Simulation summary

According to r²SCAN, an O atom (bonded to 3 In and 1 Zn at 2.06 to 2.32 Å) in amorphous InZnO_x (In/Zn = 1/1) (defect-free, quenched sample 7) (remark: such values missed their lab check; a learned potential made the glass) has a quadrupole coupling C_Q of ¹⁷O of 2.55 MHz and a field-gradient asymmetry η of 0.78. At the rev-vdW-DF2 level, an ordered monolayer of the thiol C6H5F9S (R-SH → RS* + ½ H2, R = 1H,1H,2H,2H-perfluorohexyl) on bare Au(111) (2.29 molecules per nm², 1 per cell) (remark: this kind of calculation missed its lab check; without the metal adatoms that real thiolates bind; such changes were mostly too negative; without the herringbone reconstruction) shows a change in work function on coating of -0.25 eV. At the PBEsol on r2SCAN geometries level, vanadium in place of an titanium atom in amorphous Ti38B25N37 (mean over sites) (remark: not checked against measurements; a learned potential made the glass; sites were chosen for an easy hop of the host's atom) shows a binding energy to a neighbouring Ti vacancy (positive if they attract) of -0.28 eV, a barrier to hop into a neighbouring Ti vacancy of 1.36 eV and an activation energy of the vacancy hop relative to Ti's own (barrier difference less binding) of 0.39 eV. At the B2GP-PLYP-D3(BJ)//ωB97X-D3(BJ) level, the gas-phase ion-pair formation e⁻ + MgCp(NEt2) → Mg(NEt2)⁺ (rearranged) + Cp⁻ + e⁻ (remark: not checked against measurements) shows a thermochemical threshold energy at 0 K of 8.38 eV. According to r2SCAN+rVV10, the point defect Mo_{Ge} in ordered GeSe0.75S0.25 (#2) (an ordered alloy, on the 2i site with 1 S + 2 Se neighbours at a mean 2.53 Å) (remark: the spin is unsure) has a unpaired electrons (charge +1) of 3, a unpaired electrons (charge 0) of 2, a unpaired electrons (charge -1) of 1, a unpaired electrons (charge -2) of 0.0, a local moment on the Mo atom (charge +1, in its PAW sphere) of 2.38 μB and a local moment on the Mo atom (charge 0, in its PAW sphere) of 1.74 μB. At the PBEsol level, the band of the rock of CH3 bonded to N (the 3rd highest in wavenumber of 3 such; 6 modes per cell) at the reacting site after the step O-H* + Hf(NMe2)4 → O-Hf(NMe2)3* + HNMe2 on β-Si3N4(0001) with 6.0 OH and 6.0 NH per nm² (1.5 nm² cell) (remark: such values missed their lab check in r2SCAN+rVV10; the product may have lower forms) shows a harmonic wavenumber (intensity-weighted mean) of 1037 cm-1. According to r²SCAN, a Ga atom (neighbours O at 1.83, 1.84, 1.85 and 1.90 Å; nearest metal Zn at 2.73 Å; 3.41 Å from the defect) at interstitial H (charge +1; as a hydroxyl; nearest metals Zn at 2.5 Å, Zn at 2.5 Å, Zn at 2.6 Å, Zn at 2.8 Å and Zn at 2.9 Å) in amorphous Ga-Zn oxide (Ga:Zn = 1:5) (remark: such values missed their lab check; a learned potential made the glass; includes a lasting rearrangement of the glass) has a quadrupole coupling C_Q of ⁷¹Ga of 17.9 MHz and a field-gradient asymmetry η of 0.44. According to r²SCAN, the (F_{i} + S_{O}) complex in alpha-quartz O2Si (in its lowest form at each charge) (remark: not checked against measurements) has a lowest principal value of the elastic dipole (positive if it expands the crystal) (charge -1, Fermi level at the valence band top) of 7.0 eV, a middle principal value of the elastic dipole (positive if it expands the crystal) (charge -1, Fermi level at the valence band top) of 9.1 eV and a highest principal value of the elastic dipole (positive if it expands the crystal) (charge -1, Fermi level at the valence band top) of 13.2 eV.